DFT results

* scandium palladium germanide (Sc₅Pd₄Ge₆) in Immm: r²SCAN ε1 at 633 nm 8.9, imaginary part of the dielectric constant at a wavelength of 633 nm 23
* C14 ZrAl₂: r²SCAN ε1 at 633 nm 4.7, imaginary part of the dielectric constant at a wavelength of 633 nm 24
* CaNi₂RhGa₄ intermetallic in R3̄m: r²SCAN ε1 at 633 nm -4.6, imaginary part of the dielectric constant at a wavelength of 633 nm 14
* La₂Au₃Zn₅ intermetallic in Ibam: r²SCAN ε1 at 633 nm -9.6, imaginary part of the dielectric constant at a wavelength of 633 nm 12
* strontium platinum zinc silicide (SrPtZnSi₂) in I4̄m2: r²SCAN ε1 at 633 nm 5.3, imaginary part of the dielectric constant at a wavelength of 633 nm 9.5
* Ba₂Pd₃PtIn₄ intermetallic in P4̄m2: r²SCAN ε1 at 633 nm -11, imaginary part of the dielectric constant at a wavelength of 633 nm 13
* Ba₂Mg₆PdZn intermetallic in Fm3̄m: r²SCAN ε1 at 633 nm 0.20, imaginary part of the dielectric constant at a wavelength of 633 nm 19
* TaVSn intermetallic in I4mm: r²SCAN ε1 at 633 nm 5.6, imaginary part of the dielectric constant at a wavelength of 633 nm 25